DFT results

crystal & space group & case & theory & density of states within about 0.4 eV of the Fermi level [states/eV per atom] \\
\hline
orthorhombic SiSn & #69 & neutral interstitial lithium (Li$_{\mathrm{i}}$), 48-atom cell & DFT-LDA & 0.191 \\
orthorhombic SrMgCu$_{10}$ & #47 & palladium-on-copper substitution (Pd$_{\mathrm{Cu}}$) (site 4 of 5), 1 in 40 & HSE06 hybrid DFT & 0.278 \\